DFT results

1. PbC4NH5S2 (P-1): r2SCAN shifted to the HSE06 gap+SOC refractive index n (λ → ∞) 2.20, ε∞ 4.85, optical constant n at 589 nm 2.38, Δn (long-wavelength limit) 0.310, birefringence at a wavelength of 589 nm 0.401, νd 6.9
2. Br6 Pu1 Rb1 (C2/m): r2SCAN+rVV10 mh* (∥ b) 1.1 mₑ, mh at 18° to [100] 1.1 mₑ, mh* (18° from c*) 1.7 mₑ
3. B1 Gd1 Ir1 N1 (P4/nmm): DFT (r2SCAN) cell volume per atom 13.2 Å3/atom
4. Hf1 Ru3 Zr2 (P4/mmm): DFT (r2SCAN) 400–700 nm absorption cross section per volume of a sphere in water in the small-particle limit 10 μm²/μm³, 700–1350 nm absorption cross section per volume of a sphere in water in the small-particle limit 4.7 μm²/μm³
5. Ni10 P3 Sn5 (P-1): DFT (r2SCAN) elastic constant C44 61.4 GPa, elastic constant C55 64.8 GPa, elastic constant C66 57.7 GPa, elastic constant C14 8.1 GPa, elastic constant C15 4.2 GPa, elastic constant C16 -9.4 GPa
6. Ba1 Bi2 Pd1 Pt1 (P21/m): hybrid DFT (HSE06) calculated SOC-corrected band gap 0.00 eV
7. Ag2 Hg1 I2 Se1 (Cmc21): r2SCAN+rVV10 cell volume per atom 31.8 Å3/atom
8. Au2 Cu1 Sr1 (R-3m): DFT (r2SCAN) cell volume per atom 22.6 Å3/atom